DFT results

formula; space group; case; method; result
TiMoAl4; Amm2, orthorhombic; -; PBE; density of states within about 0.2 eV of the Fermi level 0.470 states/eV per atom
Sn2GeSiO8; C2, monoclinic; -1.5% biaxial strain in (001), no Poisson relaxation; PBE; computed band gap 2.7 eV
PtCuAl3; P3m1, trigonal; +2% biaxial strain in (0001), no Poisson relaxation; PET-OMAD-S (machine-learned potential); lowest optical phonon at the zone centre (negative if imaginary) 92.13 cm⁻¹
EuPrPt8C2; P6/mmm; -; PBE+U; energy of formation -0.3 eV per atom
Fe6CdSb4; P-6m2; -; PBE; energy of formation 0.3 eV per atom
Bi5AsSe3Te3; P3m1, trigonal; +3% (0001) biaxial strain; GFN1-xTB (tight binding); volume 28 Å³ per atom
In3Al3NSb5; P3m1, trigonal; -; LDA; computed band gap 0.0 eV
MgZn3O4; P3m1, trigonal; -2.4% (11-20) biaxial strain; rigid-ion Morse (force field); "energy relative to the unstrained cell 5.206 meV/atom; mean in-plane stress, positive in tension -2.673 GPa"